Calculations on the band of the bend of OH bonded to Si (mixed with the Si-O stretch of OH bonded to Si; motion of the slab's own bonds; the higher in wavenumber of 2 such; one mode per cell) at the reacting site after the step O-H* + MoOCl4 → O-MoOCl3* + HCl on α-cristobalite SiO2(101) with 4.9 single silanols per nm² (1.6 nm² cell) with DFT (PBEsol) (remark: not checked against measurements; the product may have lower forms; rough, from few k-points) yield an IR intensity per cell summed over both in-plane directions of 37 km/mol.